First-principles data

## In2ZnHfN4 (space group Pm, #6)
DFT-PBEsol results
remark: doubtful: two programs disagree under PBEsol
enthalpy of formation: -0.44 eV/atom

## Ta3Nb5AlGaGe2 (space group P1)
DFT-PBEsol results
enthalpy of formation: -0.33 eV/atom

## HfZr2Al (space group P4/mmm, #123)
SevenNet-l3i5 (machine-learned potential) results
enthalpy of formation: -0.28 eV/atom

## TiPt2Se5Te (space group Cm, #8)
r2SCAN+D3(BJ) results
enthalpy of formation: -0.63 eV/atom

## Cs4Na2AsP (space group P-6m2)
PBEsol+D3(BJ) results
remark: doubtful: it includes the strain energy of another functional's geometry
enthalpy of formation: -0.45 eV/atom

## Cs2VI3F (space group Immm)
DFT-HSE06 results
enthalpy of formation: -1.83 eV/atom

## RbHBrI (space group Pm, #6)
RPA@r2SCAN results
enthalpy of formation: -1.06 eV/atom

## Al8C2S7O (space group Cm, #8)
DFT-HSE06 results
enthalpy of formation: -1.00 eV/atom